Computed values

gas-phase reaction Ru(cymene)(tmm) + CH3 → Ru(cyclo[C(CH(CH3)2)CHCHC(CH2)CHCH])(tmm) + CH4, cymene: p-cymene, tmm: trimethylenemethane by ωB97X-D3(BJ) => C-H distance (reacting bond in the first reactant) 1.10 Å, C-H Mayer bond order (reacting bond in the first reactant) 0.96, Hirshfeld charge on the Ru in the first reactant 0.34 e, Hirshfeld charge on the C at the reaction site in the first reactant -0.10 e
transition state of the gas-phase abstraction Ni(dmap)2 + CH3 → Ni(CH3N(CH3)CHCH(CH3)O)(dmap) + CH4, doublet path; dmap: 1-dimethylamino-2-propoxide by ωB97X-D3(BJ) => C-H distance (breaking bond) 1.31 Å, C-H Mayer bond order (breaking bond) 0.50, C-H distance (forming bond) 1.40 Å, C-H Mayer bond order (forming bond) 0.54
vapor-phase abstraction reaction of Ga(C2H5)3 with fluorine atoms producing Ga(CH3CH)(C2H5)2 and HF by ωB97X-D3(BJ) => C-H distance (reacting bond in the first reactant) 1.11 Å, C-H Mayer bond order (reacting bond in the first reactant) 0.92, Hirshfeld charge on the Ga in the first reactant 0.50 e, Hirshfeld charge on the C at the reaction site in the first reactant -0.23 e
transition state of the gas-phase oxidative addition Rh(EtCp) + CH4 → RhH(EtCp)(CH3), singlet path, step 2 of 2 by ωB97X-D3(BJ) => C-H distance (bond that the reaction breaks) 1.39 Å, C-H Mayer bond order (bond that the reaction breaks) 0.47, Rh-C distance (bond that the reaction forms) 2.16 Å, Rh-C Mayer bond order (bond that the reaction forms) 0.58, Rh-H distance (bond that the reaction forms) 1.60 Å, Rh-H Mayer bond order (bond that the reaction forms) 0.53